Within PBEsol ΔSCF on r2SCAN+rVV10 geometries, an As atom (in a molecule with no bond to the surface; bonded to 3 C) of intact adsorbed AsEt3 on silanol-terminated SiO2 (α-cristobalite, (101) face) with 4.9 single ≡Si–OH sites per nm² (adsorbed at an areal density of 0.61/nm²) (remark: not checked against measurements) is found to have a core-level As 3d5/2 binding-energy shift (relative to As bonded to 3 C in gaseous AsEt3) of 0.02 eV.
A surface As atom (bonded to 2 Ga and As; 0.2 Å below the adsorbate-free surface's top heavy atom) beside reacted SiMe3(NMe2) (turned into C5H16NSi (with H from the slab, with no bond to the surface)) on GaAs(100)-(2×2), ending in As dimers with one H each (adsorbed at an areal density of 0.78/nm²) was studied in HSE06 ΔSCF on r2SCAN+rVV10 geometries (remark: its lab check passed, but had no case like this; other products may be lower), where its core-level As 3d5/2 binding-energy shift (relative to the substrate's own line) equals -0.23 eV.